Within r2SCAN+rVV10, initially bare Cu(100), after adsorbing 11.8 Cl per nm² (1.01 nm² cell) (remark: a rebuilt layer, which a real surface needn't reach) is found to have a number of severed backbonds in the slab cell of 20.
Within RPBE//rev-vdW-DF2, Co(CO)₃(NO) on the Co/Si-terminated (100) surface of CoSi (remark: the same calculation in rev-vdW-DF2 missed its lab check; a pose with a barely broken bond is lower; some starts fell apart, so it may be short-lived) is found to have an adsorption energy E_ads (negative = bound) of -0.34 eV and a formation energy referenced to solid Co and gas-phase CH₄, H₂O, NH₃ and H₂ of 8.39 eV.
An F atom (bonded to Ga and Zn of the surface) of reacted F2 (split into F (on Ga and Zn) and F (on Ga)) on a-InGaZnO₄ functionalized with OH at 6.9 groups/nm² (coverage = 0.86/nm2) was studied in PBEsol ΔSCF on r2SCAN+rVV10 geometries (remark: not checked against measurements; one small patch, and a learned potential made the glass; the surface is metastable, as it has a lower form; other products may be lower), where its F 1s binding energy shift relative to F bonded to F in gas-phase F₂ equals -8.19 eV.
An O atom (neighbours In at 2.06 Å (which has 5 O), In at 2.13 Å (5 O), In at 2.21 Å (5 O), In at 2.45 Å (5 O); 2.4 Å from the defect) at an O vacancy (charge +2; the missing O was bonded to 2 In and 2 Ga; nearest metals Ga at 2.2 Å, In at 2.3 Å, In at 2.5 Å, Ga at 2.8 Å and Zn at 3.3 Å) in In-Ga-Zn oxide (amorphous, 4:1:1 metal atomic ratio) (broadened by 1 eV, energy scale aligned to the experimental peak of ZnO) was studied in r2SCAN with a full core hole (remark: not checked against measurements; a learned potential made the glass; includes a lasting rearrangement of the glass), where its σ_peak (O K-edge absorption, 1st of 3 peaks) equals 1.18 Mb, its X-ray absorption cross-section σ at the 2nd of 3 O K-edge peaks equals 0.67 Mb and its O K-edge absorption cross section at the 3rd of 3 peaks equals 0.45 Mb.
an isolated neutral Tc–Os atom pair (ΔE = E_pair − ΣE_atom, lowest electronic state identified) was studied in scalar-relativistic r2SCAN (remark: not checked against measurements), where its interaction potential at an internuclear distance of 0.35 Å equals 10865.9 eV, its interaction potential at an internuclear distance of 0.4 Å equals 7447.0 eV, its interaction potential at an internuclear distance of 0.45 Å equals 5180.0 eV, its interaction potential at an internuclear distance of 0.5 Å equals 3655.8 eV, its interaction potential at an internuclear distance of 0.6 Å equals 1962.0 eV and its interaction potential at an internuclear distance of 0.7 Å equals 1124.4 eV.
Within HISS, the hydrogen-hydrogen pair (Hᵢ–Hᵢ) in monoclinic hafnium(IV) oxide [P2₁/c] (total magnetic moment 0 μB for q = 0 and 1 μB for q = -1) (remark: one charge is never the lowest (negative U); this method missed its lab check) is found to have a (0/−) charge transition level above the VBM of 6.33 eV and a (0/−) charge transition level below the CBM of 0.25 eV.
Within LAK on r2SCAN geometries, InGaZnO₄ (R3m) containing 3.1×10²¹ cm⁻³ of Ta_Zn defects (25% of Zn sites) (crystalline, separate Ga and Zn layers, periodic dopants (q = 0, site sym. m), undoped r2SCAN cell, w/o SOC) (remark: not checked against measurements; another form is close in energy, and other methods may prefer it) is found to have a supercell magnetic moment per dopant atom of 1.28 μ_B, a local magnetization on Ta of 0.83 μ_B and a moment carried by the atoms neighbouring tantalum of 0.04 μ_B.
A palladium dopant on a silicon site in zinc-blende Si₀.₅Ge₀.₅ (ordered compound, not a random alloy, M_tot(q = +1) = 1 μB, M_tot(q = 0) = 0 μB) was studied in HSE06 + one-dimensional multiphonon theory (remark: the same atoms are lower as another defect; the spin is unsure; from an extrapolated curve; near or past the s-wave limit, so it only shows fast capture; such values missed their lab check badly, and real capture can be far faster), where its σ_p(T = 300 K) for direct multiphonon capture of a hole at a defect of charge 0 equals 3.4e-14 cm², its σ_p(T = 150 K) for direct multiphonon capture of a hole at a defect of charge 0 equals 3.2e-14 cm², its σ_p(T = 450 K) for direct multiphonon capture of a hole at a defect of charge 0 equals 3e-14 cm², its C_p (300 K, direct multiphonon capture, defect charge q = 0 before capture) equals 5.8e-07 cm³/s and its apparent activation energy E_σ for hole capture at charge 0, from the cross-section near 300 K equals 0.00 eV.